DFT results

Formula	System	Method	Remark	Result
Si(100)-2×1 surface saturated with H–Si–Si–OH dimers, all oriented the same way within a row	C atom (in a molecule with no bond to the surface; bonded to 3 H and C; one of 3 alike) of intact adsorbed NEt3, at a coverage of 0.85/nm²	r2SCAN+rVV10	the surface is metastable, as it has a lower form	C-H bond distance 1.09 Å; bonded C–C distance 1.52 Å; height relative to the topmost heavy atom of the surface before adsorption 2.6 Å
Si0.5Ge0.5(100)-(2×1) with the dangling bond of every dimer atom saturated by one Cl	C atom (in CH3; bonded to 3 H, and to Ge of the surface) of reacted GaMe3 (split into C2H6ClGa (with Cl from the slab, on Cl) and CH3 (on Ge)), at a coverage of 0.82/nm²	r2SCAN+rVV10	one random arrangement of the alloy; other products may be lower	C-H bond distance 1.09 Å; adsorbate–surface C–Ge bond length 1.96 Å; height relative to the topmost heavy atom of the surface before adsorption -0.1 Å
OH-terminated amorphous Al2O3 (7.2 OH nm⁻²)	C atom (bonded to H, 2 C and Hf; one of 8 alike) of intact adsorbed Hf(MeCp)2Me(OMe), at a coverage of 0.45/nm²	r2SCAN+rVV10	one small patch, and a learned potential made the glass; the surface is metastable, as it has a lower form; a bond of the surface opens	C-H bond distance 1.08 Å; d_min(C–C) 1.41 Å; length of the longest carbon–carbon bond 1.42 Å; C-Hf bond distance 2.53 Å; height relative to the topmost heavy atom of the surface before adsorption 2.8 Å
clean 4H-SiC(11-20) surface	surface C atom (bonded to H and 3 Si; level with the adsorbate-free surface's top heavy atom) beside reacted H2O (split into OH (on Si) and H (on C)), at a coverage of 0.93/nm²	r2SCAN+rVV10	other products may be lower	C-H bond distance 1.09 Å; min. C-Si bond distance 1.82 Å; largest bond length d(C–Si) 1.98 Å
AlN(10-10), with one NH2 on each top Al and one H on each top N	C atom (in C5H5Mg; bonded to H and 2 C; one of 2 alike) of the adsorbed product of the step N-H* + MgCp2 → N-Mg(C5H5)* + CpH, coverage 1.08 per nm²	r2SCAN+rVV10	the product may have lower forms	C-H bond distance 1.08 Å; bonded C–C distance 1.41 Å; height relative to the topmost heavy atom of the surface before adsorption 2.9 Å
pristine Cu(111)	C atom (bonded to H and 2 C; one of 2 alike) of intact adsorbed ScCp3, at a coverage of 1.14/nm²	r2SCAN+rVV10	partly dissociated, with a bond stretched by over 18%	C-H bond distance 1.08 Å; d_min(C–C) 1.41 Å; length of the longest carbon–carbon bond 1.43 Å; height relative to the topmost heavy atom of the surface before adsorption 2.4 Å
bare TiN(100) surface	C atom (in CH3; bonded to 3 H, and to Ti of the surface; one of 2 alike) of the adsorbed product of the step InMe2* → InMe* + Me* (earlier: InMe3 dissociates at its bond to Me), at a coverage of 0.86/nm²	r2SCAN+rVV10	the program warned about the relaxation's electronic state; the product may have lower forms	C-H bond distance 1.10 Å; adsorbate–surface C–Ti bond length 2.16 Å; height relative to the topmost heavy atom of the surface before adsorption 2.3 Å
hydroxylated anatase TiO2(001), with 4.7 terminal OH per nm²	C atom (in C4H12NSi; bonded to 3 H and C; one of 2 alike) of the adsorbed product of the step O-H* + SiH2(NEt2)2 → O-SiH2(NEt2)* + HNEt2, coverage 0.78 per nm²	r2SCAN+rVV10	the real surface's full reconstruction is left out; the product may have lower forms	C-H bond distance 1.09 Å; bonded C–C distance 1.52 Å; height relative to the topmost heavy atom of the surface before adsorption 3.0 Å